Computed values

At the DFT-r2SCAN level, the (001) surface of Na4OI2 [I4/mmm] (ending in I over Na, from the bulk band edges) shows a CBM depth below vacuum of 1.74 eV.